DFT results

Crystal; Case; Functional; Remark; Result
bare AlN(10-10); "C atom (in C9H17N2Zr; bonded to 3 H and N; one of 4 alike) of reacted ZrCp(NMe2)3 (split into C9H17N2Zr (on Al and N) and C2H6N (on Al)), coverage 0.59 per nm²"; r²SCAN ΔSCF on r²SCAN+rVV10 geometries; "not checked against measurements; other products may be lower"; "C 1s core-level shift (CLS) referenced to C with 3 H and one N as bonded neighbors in an isolated ZrCp(NMe2)3 molecule -0.29 eV; initial-state part of the C 1s shift (relative to C bonded to 3 H and N in gaseous ZrCp(NMe2)3) 0.80 eV; final-state effect on the C 1s BE shift relative to C bonded to 3 H and N in gaseous ZrCp(NMe2)3 -1.09 eV"
hydroxyl-covered (0001) face of alpha-Al2O3 bearing 15.3 bridged OH groups per square nanometre; "C atom (in a molecule with no bond to the surface; bonded to H and 2 N; C-N 1.33 to 1.35 Å) of intact adsorbed 1,2,4-triazole, adsorbed at a surface density of 0.73 × 10¹⁴ per cm²"; PBEsol ΔSCF on r²SCAN+rVV10 geometries; not checked against measurements; core-level C 1s binding-energy shift (relative to C bonded to H and 2 N in gaseous triazole, 1.32 and 1.36 Å from its heavy neighbours) -1.31 eV
pristine tungsten (110) substrate; C atom (bonded to 2 H and 2 C, and to W of the surface) of intact adsorbed tricarbonyl(1,3-cyclohexadiene)ruthenium, adsorbed at a surface density of 0.88 × 10¹⁴ per cm²; r²SCAN ΔSCF on r²SCAN+rVV10 geometries; "not checked against measurements; partly dissociated, with a bond stretched by over 18%"; "core-level C 1s binding-energy shift (relative to C bonded to 2 H and 2 C in gaseous Ru(chd)(CO)3, after adding the adsorbate-free surface's work function) -0.62 eV; initial-state part of the C 1s shift (relative to C bonded to 2 H and 2 C in gaseous Ru(chd)(CO)3, after adding the adsorbate-free surface's work function) 1.95 eV; final-state (screening) part of the C 1s shift (relative to C bonded to 2 H and 2 C in gaseous Ru(chd)(CO)3, after adding the adsorbate-free surface's work function) -2.57 eV"
clean monoclinic ZrO2(-111) surface; "C atom (in C12H29N3Ta; bonded to 3 H and C; C-C 1.53 Å) of reacted Ta(NtBu)(NEt2)3 (split into C12H29N3Ta (on O and Zr) and C4H10N (on Zr)), adsorbed at a surface density of 0.56 × 10¹⁴ per cm²"; r²SCAN ΔSCF on r²SCAN+rVV10 geometries; "not checked against measurements; other products may be lower"; "core-level C 1s binding-energy shift (relative to C bonded to 3 H and C in gaseous Ta(NtBu)(NEt2)3, C-C 1.53 Å) -0.11 eV; initial-state part of the C 1s shift (relative to C bonded to 3 H and C in gaseous Ta(NtBu)(NEt2)3, C-C 1.53 Å) 0.79 eV; final-state (screening) part of the C 1s shift (relative to C bonded to 3 H and C in gaseous Ta(NtBu)(NEt2)3, C-C 1.53 Å) -0.90 eV"
bare InP(110) surface; "C atom (in C2H6N; bonded to 3 H and N; one of 2 alike) of the adsorbed product of the step Hf(NMe2)4 → Hf(NMe2)3* + NMe2*, adsorbed at a surface density of 0.68 × 10¹⁴ per cm²"; r²SCAN ΔSCF on r²SCAN+rVV10 geometries; "not checked against measurements; the product may have lower forms"; "C 1s binding-energy shift relative to gas-phase Hf(NMe2)4 (C bonded to 3 H and N), averaged over 8 atoms of this kind -1.32 eV; initial-state C 1s binding energy shift vs. C bonded to 3 H and N in gas-phase Hf(NMe2)4, mean of 8 such atoms 0.22 eV; C 1s CLS final-state contribution (ref. C bonded to 3 H and N, gaseous Hf(NMe2)4, mean over 8 such atoms) -1.54 eV"
uncovered (111) face of CoSi2 with a terminal silicon–cobalt–silicon trilayer; C atom (bonded to 3 H and N) of intact adsorbed HNEtMe, adsorbed at a surface density of 0.91 × 10¹⁴ per cm²; RPBE ΔSCF on r²SCAN+rVV10 geometries; not checked against measurements; core-level C 1s binding-energy shift (relative to C bonded to 3 H and N in gaseous HNEtMe, after adding the adsorbate-free surface's work function) -0.18 eV
pristine copper (111) substrate; "C atom (bonded to 3 H and C; one of 2 alike) of intact adsorbed HNEt2, adsorbed at a surface density of 1.14 × 10¹⁴ per cm²"; PBEsol ΔSCF on r²SCAN+rVV10 geometries; "not checked against measurements; the hole is probably overscreened in this small cell"; core-level C 1s binding-energy shift (relative to C bonded to 3 H and C in gaseous HNEt2, after adding the adsorbate-free surface's work function) -0.79 eV
OH-terminated α-cristobalite SiO2(101) bearing 4.9 single Si–OH groups per square nanometer; "C atom (in a molecule with no bond to the surface; bonded to 3 H and C; one of 4 alike) of intact adsorbed SiH3(NiPr2), adsorbed at a surface density of 0.61 × 10¹⁴ per cm²"; PBEsol ΔSCF on r²SCAN+rVV10 geometries; not checked against measurements; C 1s binding energy shift relative to C bonded to 3 H and C in gas-phase SiH3(NiPr2) -0.07 eV
0.5 ML O(3-fold hollow)/Mo(110)-(2×1); "C atom (in C6H18N3Ti; bonded to 3 H and N; one of 6 alike) of the adsorbed product of the step Ti(NMe2)4 → Ti(NMe2)3* + NMe2*, adsorbed at a surface density of 0.89 × 10¹⁴ per cm²"; RPBE ΔSCF on r²SCAN+rVV10 geometries; "not checked against measurements; the product may have lower forms"; core-level C 1s binding-energy shift (relative to C bonded to 3 H and N in gaseous Ti(NMe2)4, a mean over 8 such atoms, after adding the adsorbate-free surface's work function) -0.47 eV
Ir(111)-(2×2) with 0.25 ML of O in fcc sites; "C atom (in C10H28N5Ta; bonded to 3 H and N; one of 9 alike) of reacted Ta(NMe2)5 (split into C10H28N5Ta (on Ir and O) and 2 × H (on Ir)), adsorbed at a surface density of 0.98 × 10¹⁴ per cm²"; PBEsol ΔSCF on r²SCAN+rVV10 geometries; "not checked against measurements; other products may be lower"; C 1s XPS chemical shift vs. C bonded to 3 H and N in gas-phase Ta[N(CH3)2]5 (adsorbate-free surface work function added) 0.63 eV
bare β-Ga2O3(010); "C atom (in C2H5; bonded to 3 H and C) of reacted GaEt3 (split into C4H10Ga (on O) and C2H5 (on Ga)), coverage 0.73 per nm²"; r²SCAN ΔSCF on r²SCAN+rVV10 geometries; "not checked against measurements; the surface is metastable, as it has a lower form; other products may be lower"; "BE(C 1s) − BE(C 1s of C bonded to 3 H and C in gaseous GaEt3) 0.19 eV; initial-state part of the C 1s shift (relative to C bonded to 3 H and C in gaseous GaEt3) 1.58 eV; final-state (screening) part of the C 1s shift relative to C bonded to 3 H and C in gaseous GaEt3 -1.39 eV"
Si(100)-2×1 surface saturated with H–Si–Si–OH dimers, all oriented the same way within a row; "C atom (bonded to 2 H, N and C; one of 4 alike) of intact adsorbed Hf(NEtMe)4, adsorbed at a surface density of 0.42 × 10¹⁴ per cm²"; r²SCAN ΔSCF on r²SCAN+rVV10 geometries; "not checked against measurements; the surface is metastable, as it has a lower form; at best metastable, as a reacted form is lower"; "C 1s chemical shift referenced to the carbon atom bonded to 2 H, N and C in the free tetrakis(ethylmethylamido)hafnium molecule -0.74 eV; initial-state C 1s binding-energy shift with respect to C bonded to 2 H, N and C in the gas-phase Hf(NEtMe)4 molecule 0.24 eV; final-state part of the C 1s CLS vs. C bonded to 2 H, N and C in gas-phase TEMAH -0.98 eV"
Ru(0001) with one fcc-bound H atom per top-layer Ru atom; "C atom (in C8H22N2Si; bonded to N and 3 C; C-N 1.48 Å, C-C 1.53 Å) of reacted SiH2(NHtBu)2 (turned into C8H23N2Si (with H from the slab, on Ru)), adsorbed at a surface density of 0.63 × 10¹⁴ per cm²"; RPBE ΔSCF on r²SCAN+rVV10 geometries; "not checked against measurements; other products may be lower; the hole is probably overscreened in this small cell; a charge-transfer final state, so the main line may lie higher"; core-level C 1s binding-energy shift (relative to C bonded to N and 3 C in gaseous SiH2(NHtBu)2, after adding the adsorbate-free surface's work function) 0.13 eV
clean NiSi(010) slab (Miller indices referred to the Pnma cell with b shortest); "C atom (bonded to 3 H and Si; one of 3 alike) of intact adsorbed SiMe3(OH), adsorbed at a surface density of 0.89 × 10¹⁴ per cm²"; r²SCAN ΔSCF on r²SCAN+rVV10 geometries; "not checked against measurements; the thin slab distorts; the surface is metastable, as it has a lower form; the hole is probably overscreened in this small cell"; "core-level C 1s binding-energy shift (relative to C bonded to 3 H and Si in gaseous SiMe3(OH), after adding the adsorbate-free surface's work function) -0.42 eV; final-state (screening) part of the C 1s shift (relative to C bonded to 3 H and Si in gaseous SiMe3(OH), after adding the adsorbate-free surface's work function) -1.86 eV"
hydroxylated monoclinic HfO2(-111), with 2.3 terminal OH and 2.3 bridging OH per nm²; "C atom (in C6H18N3Zr; bonded to 3 H and N; one of 6 alike) of reacted Zr(NMe2)4 (split into C6H18N3Zr (on Hf and O) and C2H7N (with H from the slab, with no bond to the surface)), coverage 0.76 per nm²"; PBEsol ΔSCF on r²SCAN+rVV10 geometries; "not checked against measurements; other products may be lower"; ΔBE C 1s vs. isolated Zr(NMe2)4 molecule (C bonded to 3 H and N, 8-atom average) -0.17 eV
bare Ge(100), with buckled dimers (p(2×2)); "C atom (bonded to 3 H and Pt; one of 3 alike) of intact adsorbed Pt(MeCp)Me3, coverage 0.78 per nm²"; PBEsol ΔSCF on r²SCAN+rVV10 geometries; "not checked against measurements; partly dissociated, with a bond stretched by over 18%; at best metastable, as a reacted form is lower"; core-level C 1s binding-energy shift (relative to C bonded to 3 H and Pt in gaseous Pt(MeCp)Me3) -1.21 eV